We ran a collision-limit estimate on CCSD(T)//PBE0-D3(BJ) on the gas-phase reaction SnH3Br → SnH3 + Br (remark: not checked against measurements) and found that its log10 of an upper bound on the high-pressure rate constant in s⁻¹ at 200 °C is -20.2, its log10 of an upper bound on the high-pressure rate constant in s⁻¹ at 300 °C is -13.8 and its log10 of an upper bound on the high-pressure rate constant in s⁻¹ at 400 °C is -9.4.
When the gas-phase reaction MoCl2(OiPr)3 → MoCl(OiPr)3 + Cl is calculated with a collision-limit estimate on ωB97M-V//PBE0-D3(BJ) (remark: not checked against measurements), the log10 of an upper bound on the high-pressure rate constant in s⁻¹ at 200 °C is -13.6, the log10 of an upper bound on the high-pressure rate constant in s⁻¹ at 300 °C is -8.4 and the log10 of an upper bound on the high-pressure rate constant in s⁻¹ at 400 °C is -4.6.
When the gas-phase reaction ZnHCl → ZnH + Cl is calculated with a collision-limit estimate on ωB97M(2)//PBE0-D3(BJ) (remark: not checked against measurements), the log10 of an upper bound on the high-pressure rate constant in s⁻¹ at 200 °C is -33.7, the log10 of an upper bound on the high-pressure rate constant in s⁻¹ at 300 °C is -25.0 and the log10 of an upper bound on the high-pressure rate constant in s⁻¹ at 400 °C is -18.9.
We ran a collision-limit estimate on r2SCAN-D4//PBE0-D3(BJ) on the gas-phase reaction WCl5(NEtMe) → WCl5 + NEtMe (remark: not checked against measurements; spin-orbit coupling is treated only roughly) and found that its log10 of an upper bound on the high-pressure rate constant in s⁻¹ at 200 °C is -3.1, its log10 of an upper bound on the high-pressure rate constant in s⁻¹ at 300 °C is 0.8 and its log10 of an upper bound on the high-pressure rate constant in s⁻¹ at 400 °C is 3.6.
When the gas-phase reaction Ga(NEtMe)3 → Ga(NEtMe)2 + NEtMe is calculated with a collision-limit estimate on CCSD(T)//PBE0-D3(BJ) (remark: not checked against measurements), the log10 of an upper bound on the high-pressure rate constant in s⁻¹ at 200 °C is -14.2, the log10 of an upper bound on the high-pressure rate constant in s⁻¹ at 300 °C is -8.2 and the log10 of an upper bound on the high-pressure rate constant in s⁻¹ at 400 °C is -3.9.
We ran a collision-limit estimate on CCSD(T)//PBE0-D3(BJ) on the gas-phase reaction Ir(acac)(chd) → Ir(chd) + acac (acac: acetylacetonato, chd: 1,3-cyclohexadiene) (remark: not checked against measurements) and found that its log10 of an upper bound on the high-pressure rate constant in s⁻¹ at 200 °C is -33.3, its log10 of an upper bound on the high-pressure rate constant in s⁻¹ at 300 °C is -23.7 and its log10 of an upper bound on the high-pressure rate constant in s⁻¹ at 400 °C is -17.0.
We ran a collision-limit estimate on ωB97M-V//PBE0-D3(BJ) on the gas-phase reaction Fe(C6H6)(cod) → Fe(cod) + C6H6 (cod: 1,5-cyclooctadiene) (remark: not checked against measurements; unsure, as CCSD(T) disagrees; spin-contaminated; a ground state's spin is unsure) and found that its log10 of an upper bound on the high-pressure rate constant in s⁻¹ at 200 °C is 1.6, its log10 of an upper bound on the high-pressure rate constant in s⁻¹ at 300 °C is 4.9 and its log10 of an upper bound on the high-pressure rate constant in s⁻¹ at 400 °C is 7.2.
When the gas-phase reaction Nb(NtBu)(NEtMe)3 → Nb(NtBu)(NEtMe)2 + NEtMe is calculated with a collision-limit estimate on r2SCAN-D4//PBE0-D3(BJ) (remark: not checked against measurements), the log10 of an upper bound on the high-pressure rate constant in s⁻¹ at 200 °C is -15.3, the log10 of an upper bound on the high-pressure rate constant in s⁻¹ at 300 °C is -9.0 and the log10 of an upper bound on the high-pressure rate constant in s⁻¹ at 400 °C is -4.5.
When the gas-phase reaction In(CH2SiMe3)Cl2 → InCl2 + CH2SiMe3 is calculated with a collision-limit estimate on ωB97M(2)//PBE0-D3(BJ) (remark: not checked against measurements), the log10 of an upper bound on the high-pressure rate constant in s⁻¹ at 200 °C is -10.7, the log10 of an upper bound on the high-pressure rate constant in s⁻¹ at 300 °C is -5.3 and the log10 of an upper bound on the high-pressure rate constant in s⁻¹ at 400 °C is -1.5.
We ran a collision-limit estimate on ωB97M-V//PBE0-D3(BJ) on the gas-phase reaction BH2(NCO) → BH2 + NCO (remark: not checked against measurements) and found that its log10 of an upper bound on the high-pressure rate constant in s⁻¹ at 200 °C is -46.2, its log10 of an upper bound on the high-pressure rate constant in s⁻¹ at 300 °C is -35.0 and its log10 of an upper bound on the high-pressure rate constant in s⁻¹ at 400 °C is -27.2.
When the gas-phase reaction SbMe2(tBu) → SbMe2 + tBu is calculated with a collision-limit estimate on ωB97M-V//PBE0-D3(BJ) (remark: not checked against measurements), the log10 of an upper bound on the high-pressure rate constant in s⁻¹ at 200 °C is -3.4, the log10 of an upper bound on the high-pressure rate constant in s⁻¹ at 300 °C is 0.7 and the log10 of an upper bound on the high-pressure rate constant in s⁻¹ at 400 °C is 3.5.
We ran a collision-limit estimate on ωB97M-V//PBE0-D3(BJ) on the gas-phase reaction Cr(CO)5(N2) → Cr(CO)4(N2) + CO (remark: not checked against measurements) and found that its log10 of an upper bound on the high-pressure rate constant in s⁻¹ at 200 °C is 2.0, its log10 of an upper bound on the high-pressure rate constant in s⁻¹ at 300 °C is 4.9 and its log10 of an upper bound on the high-pressure rate constant in s⁻¹ at 400 °C is 7.0.
We ran a collision-limit estimate on r2SCAN-D4//PBE0-D3(BJ) on the gas-phase reaction ScCp2(OH) → ScCp2 + OH (remark: not checked against measurements) and found that its log10 of an upper bound on the high-pressure rate constant in s⁻¹ at 200 °C is -35.3, its log10 of an upper bound on the high-pressure rate constant in s⁻¹ at 300 °C is -26.1 and its log10 of an upper bound on the high-pressure rate constant in s⁻¹ at 400 °C is -19.7.
When the gas-phase reaction W(NEt2)6 → W(NEt2)5 + NEt2 is calculated with a collision-limit estimate on ωB97M-V//PBE0-D3(BJ) (remark: not checked against measurements), the log10 of an upper bound on the high-pressure rate constant in s⁻¹ at 200 °C is 5.8, the log10 of an upper bound on the high-pressure rate constant in s⁻¹ at 300 °C is 8.7 and the log10 of an upper bound on the high-pressure rate constant in s⁻¹ at 400 °C is 10.7.
When the gas-phase reaction [Zn(vinyl)Cl]2 → 2 Zn(vinyl)Cl is calculated with a collision-limit estimate on ωB97M(2)//PBE0-D3(BJ) (remark: not checked against measurements), the log10 of an upper bound on the high-pressure rate constant in s⁻¹ at 200 °C is 10.2, the log10 of an upper bound on the high-pressure rate constant in s⁻¹ at 300 °C is 11.6 and the log10 of an upper bound on the high-pressure rate constant in s⁻¹ at 400 °C is 12.7.
We ran a collision-limit estimate on CCSD(T)//PBE0-D3(BJ) on the gas-phase reaction Sr(tfac)2 → Sr(tfac) + tfac (tfac: trifluoroacetylacetonato) (remark: not checked against measurements) and found that its log10 of an upper bound on the high-pressure rate constant in s⁻¹ at 200 °C is -36.3, its log10 of an upper bound on the high-pressure rate constant in s⁻¹ at 300 °C is -26.4 and its log10 of an upper bound on the high-pressure rate constant in s⁻¹ at 400 °C is -19.4.
When the gas-phase reaction InCpCl2 → InCl2 + Cp is calculated with a collision-limit estimate on ωB97M-V//PBE0-D3(BJ) (remark: not checked against measurements), the log10 of an upper bound on the high-pressure rate constant in s⁻¹ at 200 °C is -4.1, the log10 of an upper bound on the high-pressure rate constant in s⁻¹ at 300 °C is 0.0 and the log10 of an upper bound on the high-pressure rate constant in s⁻¹ at 400 °C is 3.0.
When the gas-phase reaction LaCp2(SiMe3) → LaCp2 + SiMe3 is calculated with a collision-limit estimate on CCSD(T)//PBE0-D3(BJ) (remark: not checked against measurements; a large T1 diagnostic), the log10 of an upper bound on the high-pressure rate constant in s⁻¹ at 200 °C is -7.9, the log10 of an upper bound on the high-pressure rate constant in s⁻¹ at 300 °C is -3.3 and the log10 of an upper bound on the high-pressure rate constant in s⁻¹ at 400 °C is 0.0.
When the gas-phase reaction [InH2(NEtMe)]2 → 2 InH2(NEtMe) is calculated with a collision-limit estimate on ωB97M-V//PBE0-D3(BJ) (remark: not checked against measurements), the log10 of an upper bound on the high-pressure rate constant in s⁻¹ at 200 °C is -2.4, the log10 of an upper bound on the high-pressure rate constant in s⁻¹ at 300 °C is 1.5 and the log10 of an upper bound on the high-pressure rate constant in s⁻¹ at 400 °C is 4.2.
We ran a collision-limit estimate on r2SCAN-D4//PBE0-D3(BJ) on the gas-phase reaction V(nPr)4 → V(nPr)3 + nPr (remark: not checked against measurements) and found that its log10 of an upper bound on the high-pressure rate constant in s⁻¹ at 200 °C is -1.1, its log10 of an upper bound on the high-pressure rate constant in s⁻¹ at 300 °C is 2.6 and its log10 of an upper bound on the high-pressure rate constant in s⁻¹ at 400 °C is 5.2.
When the gas-phase reaction Zn(iBu)Cl → ZnCl + iBu is calculated with a collision-limit estimate on r2SCAN-D4//PBE0-D3(BJ) (remark: not checked against measurements), the log10 of an upper bound on the high-pressure rate constant in s⁻¹ at 200 °C is -11.7, the log10 of an upper bound on the high-pressure rate constant in s⁻¹ at 300 °C is -6.3 and the log10 of an upper bound on the high-pressure rate constant in s⁻¹ at 400 °C is -2.5.
We ran a collision-limit estimate on CCSD(T)//PBE0-D3(BJ) on the gas-phase reaction AlMe2(NC4H8) → AlMe2 + NC4H8 (NC4H8: pyrrolidino) (remark: not checked against measurements) and found that its log10 of an upper bound on the high-pressure rate constant in s⁻¹ at 200 °C is -24.7, its log10 of an upper bound on the high-pressure rate constant in s⁻¹ at 300 °C is -17.0 and its log10 of an upper bound on the high-pressure rate constant in s⁻¹ at 400 °C is -11.6.
When the gas-phase reaction ZrCp(NMe2)3 → Zr(NMe2)3 + Cp is calculated with a collision-limit estimate on CCSD(T)//PBE0-D3(BJ) (remark: not checked against measurements), the log10 of an upper bound on the high-pressure rate constant in s⁻¹ at 200 °C is -25.0, the log10 of an upper bound on the high-pressure rate constant in s⁻¹ at 300 °C is -17.1 and the log10 of an upper bound on the high-pressure rate constant in s⁻¹ at 400 °C is -11.6.
We ran a collision-limit estimate on ωB97M(2)//PBE0-D3(BJ) on the gas-phase reaction BMe3(PMe3) → BMe3 + PMe3 (remark: not checked against measurements) and found that its log10 of an upper bound on the high-pressure rate constant in s⁻¹ at 200 °C is 11.6 and its log10 of an upper bound on the high-pressure rate constant in s⁻¹ at 300 °C is 12.8.
We ran a collision-limit estimate on ωB97M-V//PBE0-D3(BJ) on the gas-phase reaction SiEt → Si + Et (remark: not checked against measurements) and found that its log10 of an upper bound on the high-pressure rate constant in s⁻¹ at 200 °C is -13.8, its log10 of an upper bound on the high-pressure rate constant in s⁻¹ at 300 °C is -8.5 and its log10 of an upper bound on the high-pressure rate constant in s⁻¹ at 400 °C is -4.7.
We ran a collision-limit estimate on ωB97M(2)//PBE0-D3(BJ) on the gas-phase reaction PH2(OEt) → PH2 + OEt (remark: not checked against measurements) and found that its log10 of an upper bound on the high-pressure rate constant in s⁻¹ at 200 °C is -17.9, its log10 of an upper bound on the high-pressure rate constant in s⁻¹ at 300 °C is -11.4 and its log10 of an upper bound on the high-pressure rate constant in s⁻¹ at 400 °C is -6.9.
When the gas-phase reaction ReF6 → ReF5 + F is calculated with a collision-limit estimate on PBE0-D3(BJ) (remark: not checked against measurements; spin-orbit coupling is treated only roughly), the log10 of an upper bound on the high-pressure rate constant in s⁻¹ at 200 °C is -23.7, the log10 of an upper bound on the high-pressure rate constant in s⁻¹ at 300 °C is -16.5 and the log10 of an upper bound on the high-pressure rate constant in s⁻¹ at 400 °C is -11.4.
We ran a collision-limit estimate on ωB97M-V//PBE0-D3(BJ) on the gas-phase reaction SeHI → SeH + I (remark: not checked against measurements; spin-orbit coupling is treated only roughly) and found that its log10 of an upper bound on the high-pressure rate constant in s⁻¹ at 200 °C is -1.9, its log10 of an upper bound on the high-pressure rate constant in s⁻¹ at 300 °C is 1.0 and its log10 of an upper bound on the high-pressure rate constant in s⁻¹ at 400 °C is 3.1.
When the gas-phase reaction W(SiMe3)Cl5 → WCl5 + SiMe3 is calculated with a collision-limit estimate on CCSD(T)//PBE0-D3(BJ) (remark: not checked against measurements; spin-orbit coupling is treated only roughly), the log10 of an upper bound on the high-pressure rate constant in s⁻¹ at 200 °C is 2.7, the log10 of an upper bound on the high-pressure rate constant in s⁻¹ at 300 °C is 5.6 and the log10 of an upper bound on the high-pressure rate constant in s⁻¹ at 400 °C is 7.5.
When the gas-phase reaction VCl3Br → VCl3 + Br is calculated with a collision-limit estimate on ωB97M(2)//PBE0-D3(BJ) (remark: not checked against measurements), the log10 of an upper bound on the high-pressure rate constant in s⁻¹ at 200 °C is -11.9, the log10 of an upper bound on the high-pressure rate constant in s⁻¹ at 300 °C is -7.0 and the log10 of an upper bound on the high-pressure rate constant in s⁻¹ at 400 °C is -3.5.
We ran a collision-limit estimate on ωB97M(2)//PBE0-D3(BJ) on the gas-phase reaction MoO3 → MoO2 + O (remark: not checked against measurements) and found that its log10 of an upper bound on the high-pressure rate constant in s⁻¹ at 200 °C is -46.7, its log10 of an upper bound on the high-pressure rate constant in s⁻¹ at 300 °C is -35.5 and its log10 of an upper bound on the high-pressure rate constant in s⁻¹ at 400 °C is -27.5.
When the gas-phase reaction Y(OSiMe3)3 → Y(OSiMe3)2 + OSiMe3 is calculated with a collision-limit estimate on PBE0-D3(BJ) (remark: not checked against measurements), the log10 of an upper bound on the high-pressure rate constant in s⁻¹ at 200 °C is -39.0, the log10 of an upper bound on the high-pressure rate constant in s⁻¹ at 300 °C is -29.0 and the log10 of an upper bound on the high-pressure rate constant in s⁻¹ at 400 °C is -22.0.